{"formula": "MnGa2O4", "sg": "P-3m1", "xc": "LDA+U", "remark": "not the ground state", "net moment [μB/atom]": 0.7}
{"formula": "MgV2O5", "sg": "Cmcm, no. 63", "xc": "PBEsol+U", "net moment [μB/atom]": 0.2}
{"formula": "PrIrPt", "sg": "Imma, no. 74", "case": "-1% uniaxial strain along [100]", "xc": "HSE06 hybrid DFT", "net moment [μB/atom]": 0.7}
{"formula": "NaLiCoSnO4", "sg": "P2/m, no. 10", "xc": "HSE06 hybrid DFT", "net moment [μB/atom]": 0.4}
{"formula": "chalcopyrite AgFeSe2", "sg": "I-42d", "xc": "HSEsol", "net moment [μB/atom]": 0.0}
{"formula": "Al3VO4Cl4", "sg": "Fmm2", "xc": "rev-vdW-DF2+U", "net moment [μB/atom]": 0.2}
{"formula": "MnZnSe2", "sg": "P-4m2", "xc": "MGGAC", "net moment [μB/atom]": 0.0}
{"formula": "HfFe5", "sg": "F-43m, no. 216", "xc": "r2SCAN meta-GGA", "net moment [μB/atom]": 2.0}
{"formula": "Ag2Co5", "sg": "I4/mmm, no. 139", "xc": "DFT (PBEsol)", "net moment [μB/atom]": 1.2}
{"formula": "NiAu2In", "sg": "P4/mmm, no. 123", "case": "on the lattice of PdAu2In", "xc": "r2SCAN meta-GGA", "net moment [μB/atom]": 0.1}
{"formula": "Co4AgRuAl4", "sg": "P2/m, no. 10", "xc": "DFT-LDA", "net moment [μB/atom]": 0.4}
{"formula": "Pt3Ni2Cu", "sg": "P4/mmm, no. 123", "xc": "MS0", "net moment [μB/atom]": 0.5}